At the GGA-PBEsol level, zinc-blende indium bismuthide(110) (film thickness 9.7 Å) (remark: doubtful: it includes the strain energy of another functional's geometry) shows a γ_surf of 0.33 J m⁻².